{"compound": "La3FeO7", "space_group": "Cmcm, no. 63", "method": "r2SCAN+U", "heat of formation [eV/atom]": -2.96}
{"compound": "Hf3ZrO8", "space_group": "P-1", "method": "DFT (r2SCAN)", "ε_inf": 4.62, "ionic part of the relative permittivity": 13.6, "real part of the refractive index": 2.15, "double refraction": 0.086, "optical reflectivity at photon energies below Eg": 0.133, "αel [Å³ per formula unit]": 18.2}
{"compound": "stannite-type copper magnesium tin selenide", "method": "r2SCAN + SOC", "remark": "The undoped crystal's own electrons and holes change the coefficient by 10 μV/K or more up to 10¹⁸ per cm³ at 300 K, up to 10¹⁹ at 600 K and up to 10²⁰ at 900 K, and the second set's often at heavier doping and lower temperature too. Those values, of which some even have their sign reversed, hang on the gap, and on giving electrons and holes the same relaxation time. r2SCAN usually makes a gap too narrow. HSE06 gives these bands a gap of 0.91 eV", "intrinsic a-axis conductivity normalised by the relaxation time τ at 300 K [×10¹⁸ per Ω m s]": 0.032, "intrinsic a-axis conductivity normalised by the relaxation time τ at 600 K [×10¹⁸ per Ω m s]": 0.51, "intrinsic a-axis conductivity normalised by the relaxation time τ at 900 K [×10¹⁸ per Ω m s]": 1.6, "relaxation-time-normalized electrical conductivity of the undoped crystal parallel to the c axis at 300 K [×10¹⁸ per Ω m s]": 0.035, "relaxation-time-normalized electrical conductivity of the undoped crystal parallel to the c axis at 600 K [×10¹⁸ per Ω m s]": 0.54, "relaxation-time-normalized electrical conductivity of the undoped crystal parallel to the c axis at 900 K [×10¹⁸ per Ω m s]": 1.6}
{"compound": "tetragonal perovskite TiSnO3", "method": "DFT (r2SCAN)", "static dielectric constant ε0": 57.7}
{"compound": "YAgTeSe", "space_group": "P2_1, no. 4", "method": "r2SCAN+rVV10 and r2SCAN", "elastic stiffness constant C44 [GPa]": 40.2, "elastic stiffness constant C55 [GPa]": 28.4, "elastic stiffness constant C66 [GPa]": 28.9, "elastic stiffness constant C15 [GPa]": -0.6, "elastic stiffness constant C25 [GPa]": 2.8, "elastic stiffness constant C35 [GPa]": -3.5}
{"compound": "Dy2O2S", "space_group": "P-3m1", "method": "DFT (r2SCAN)", "avg. on-site spring constant k of Dy [N/m]": 226, "avg. on-site spring constant k of O [N/m]": 178, "avg. on-site spring constant k of S [N/m]": 120}
{"compound": "Mg3BeAl8O16", "space_group": "P6_3mc, no. 186", "method": "DFT (r2SCAN)", "avg. on-site spring constant k of Mg [N/m]": 219, "avg. on-site spring constant k of Be [N/m]": 273, "avg. on-site spring constant k of Al [N/m]": 353, "avg. on-site spring constant k of O [N/m]": 287}
{"compound": "strontium metatantalate", "space_group": "C2/m, no. 12", "system": "conduction electrons", "method": "r2SCAN + SOC", "maximum S²σ/τ at 300 K for abs(S) ≥ 100 μV/K [×10¹⁰ W/(m K² s)]": 10}